With r²SCAN+SOC, we obtain for tetragonal ThOSe (thorium oxyselenide) (P4/nmm, no. 129) a valence-band split-off energy of 0.73 eV, a SOC-induced valence-band spin splitting of 0.00 meV, a coefficient α of the SOC-induced valence-band spin splitting of 0.00 eV Å, a SOC-induced conduction-band spin splitting of 0.00 meV and a conduction-band spin-splitting coefficient α of 0.00 eV Å.
Calculations on hexagonal Al2(HPO3)3 (aluminum phosphite) (P63/m, no. 176) with r²SCAN shifted to the HSE06 gap yield a refractive index n (λ → ∞) of 1.57, a high-frequency dielectric constant ε∞ of 2.47, a real part of the complex refractive index at 589 nm of 1.58, a long-wavelength birefringence of 0.022, a Δn at 589 nm of 0.022 and an Abbe coefficient of 79.
With r2SCAN, we obtain for orthorhombic MgZn2S3 (Cmc21, no. 36) an absolute value of eQV_zz/h at the zinc nucleus of 0.273 MHz and a highest pure quadrupole resonance frequency of zinc of 0.080 MHz.
Calculations on VCrCoPt (Pmmm) with r2SCAN yield an elastic shear modulus of 84.4 GPa, a Young's modulus (Y) of 211 GPa, a Poisson coefficient of 0.25, a calculated density of 11.1 g/cm3, a B of 135 GPa and a universal anisotropy index A^U of 1.3.
Calculations on MgPd2Zn2Ga2 (R-3m) with r2SCAN yield a number of 4d electrons per palladium atom in filled states of 9.4, a mean energy of the filled palladium 4d states measured from the Fermi level of -3.85 eV, a number of 3d electrons per zinc atom in filled states of 10, a mean energy of the filled zinc 3d states measured from the Fermi level of -7.64 eV, a number of 4s electrons per gallium atom in filled states of 1.4 and a mean energy of the filled gallium 4s states measured from the Fermi level of -6.82 eV.
With r2SCAN, we obtain for orthorhombic Sr3Zn6Sn5 (Pmmn, no. 59) a ρλ product along the least favorable axis of 58.9 ×10⁻¹⁶ Ω m².
With r2SCAN, we obtain for orthorhombic AgInGeS3 (Cmcm, no. 63) an electron m* (∥ a) of 0.22 m_e, a me*[001] of 0.77 m_e and a me* along b of 1.4 m_e.
With r²SCAN+rVV10, we obtain for trigonal KAgCeCl6 (P-31c, no. 163) a Bader volume averaged over K sites of 21.4 Å^3, a Bader volume averaged over Ag sites of 19.0 Å^3, a Bader volume averaged over Ce sites of 17.7 Å^3 and a Bader volume averaged over Cl sites of 34.5 Å^3.
With r2SCAN, we obtain for orthorhombic Li3CuSe2 (Ibam, no. 72) a ΔHf of -1.07 eV atom⁻¹.
Calculations on tetragonal La3Pd12Sn (P4/mmm, no. 123) with r2SCAN yield a Bader volume averaged over La sites of 18.1 Å^3, a Bader volume averaged over Pd sites of 18.1 Å^3 and a Bader volume averaged over Sn sites of 15.8 Å^3.
With r2SCAN, we obtain for tetragonal Li2Ti2Ir2GaSi (P-4m2, no. 115) a σ_abs/V for a small spherical nanoparticle in water at λ = 400–700 nm of 8.2 μm²/μm³ and a σ_abs/V for a small spherical nanoparticle in water at λ = 700–1350 nm of 0.77 μm²/μm³.
With HSE06, we obtain for trigonal NaInPaCl6 (P-31c, no. 163) a calculated band-gap energy of 3.37 eV.